Task: estimate the PBEsol result for ordered Hf0.25Zr0.75S2 in P-4m2.
Answer: density 4.920 g/cm³, mean distance to the nearest neighbour 2.531 Å, lattice constant a 4.357 Å, lattice constant c 12.60 Å and mean distance from the S site to its 2 nearest neighbours 2.531 Å

Task: estimate the PBE result for ordered Hf0.75Ti0.25O2 in P-43m.
Answer: density 9.067 g/cm³, mean distance to the nearest neighbour 2.004 Å, lattice constant a 5.069 Å and mean distance from the Ti site to its 4 nearest neighbours 1.871 Å

Q: What does PBE give for ordered In0.75Ga0.25N in P3m1?
A: The density is 6.537 g/cm³, the mean distance to the nearest neighbour is 2.095 Å, the lattice constant a is 3.486 Å, the lattice constant c is 11.35 Å and the shortest distance from Ga to another atom is 1.953 Å.

Q: What does PBEsol give for SnSi3C4 in R3m?
A: The density is 4.156 g/cm³, the mean distance to the nearest neighbour is 1.859 Å, the lattice constant a is 2.982 Å, the lattice constant c is 39.07 Å and the mean distance from the Sn site to its 4 nearest neighbours is 2.119 Å.

Q: What does LDA give for bismuth ruthenium oxide in Fd-3m (biaxially strained by +0.5% in the (001) plane)?
A: The density is 9.171 g/cm³, the mean distance to the nearest neighbour is 2.034 Å, the shortest distance from Bi to its first shell of neighbours is 2.208 Å and the longest distance from Bi to its first shell of neighbours is 2.208 Å.

Task: estimate the PBEsol result for Ge2 Se3 Sn1 in P3m1.
Answer: density 5.986 g/cm³, mean distance to the nearest neighbour 2.749 Å, lattice constant a 3.998 Å, lattice constant c 10.04 Å and mean distance from the Se site to its first shell of neighbours 2.813 Å

Q: What does PBEsol give for NdRh3C in Pm-3m?
A: The density is 10.85 g/cm³, the mean distance to the nearest neighbour is 2.243 Å, the lattice constant a is 4.144 Å and the mean distance from the Nd site to its 12 nearest neighbours is 2.930 Å.

Task: estimate the PBE+D3(BJ) result for SbTaC2 in P3m1.
Answer: density 8.017 g/cm³, mean distance to the nearest neighbour 2.107 Å, lattice constant a 3.417 Å, lattice constant c 20.08 Å and mean distance from the Sb site to its first shell of neighbours 2.182 Å

Q: What does PBE+D3(BJ) give for Al4 S1 Se2 Te1 in P3m1?
A: The density is 3.520 g/cm³, the mean distance to the nearest neighbour is 2.472 Å, the lattice constant a is 3.771 Å, the lattice constant c is 16.30 Å and the mean distance from the Al site to its 4 nearest neighbours is 2.498 Å.

Task: estimate the PBE result for Ga2 N1 Te1 in R-3m.
Answer: density 6.589 g/cm³, mean distance to the nearest neighbour 2.484 Å, lattice constant a 3.247 Å, lattice constant c 23.28 Å and mean distance from the Ga site to its 3 nearest neighbours 2.229 Å

Q: What does rev-vdW-DF2 give for TiMoSe4 (titanium molybdenum selenide) in P-3m1?
A: The density is 6.017 g/cm³, the mean distance to the nearest neighbour is 2.552 Å, the lattice constant a is 3.383 Å, the lattice constant c is 25.60 Å and the mean distance from the Ti site to its 6 nearest neighbours is 2.551 Å.

Task: estimate the PBE result for YGaAlN3 (yttrium gallium aluminum nitride) in Imm2.
Answer: density 5.630 g/cm³, mean distance to the nearest neighbour 2.101 Å, lattice constant a 3.104 Å, lattice constant b 4.635 Å, lattice constant c 9.336 Å and mean distance from the Ga site to its 6 nearest neighbours 2.231 Å

Task: estimate the PBE result for ordered PdGe0.5Si0.5 in Pmm2.
Answer: density 7.716 g/cm³, mean distance to the nearest neighbour 2.516 Å, lattice constant a 2.832 Å, lattice constant b 3.754 Å, lattice constant c 6.348 Å and mean distance from the Pd site to its 8 nearest neighbours 2.637 Å

Task: estimate the PBEsol result for cubic caesium lead fluoride.
Answer: density 5.948 g/cm³, mean distance to the nearest neighbour 2.601 Å, lattice constant a 4.804 Å and mean distance from the Pb site to its 6 nearest neighbours 2.402 Å
Experimentally, it has a density of 6 g/cm³ and a = 4.81 Å (perovskite, high-temperature form).

Q: What does r²SCAN give for Na2TaNbO6 in Fm-3m (+1% uniaxial strain along [110])?
A: The density is 5.589 g/cm³, the mean distance to the nearest neighbour is 2.135 Å, the shortest distance from Nb to its first shell of neighbours is 1.971 Å, the longest distance from Nb to its first shell of neighbours is 1.978 Å and the mean transverse strain is -0.295 %.

Task: estimate the PBEsol result for N2 O1 Si1 Zr1 in Cc.
Answer: density 3.541 g/cm³, mean distance to the nearest neighbour 1.730 Å, lattice constant a 10.12 Å, lattice constant b 5.668 Å, lattice constant c 5.345 Å and β of the conventional cell 91.33 °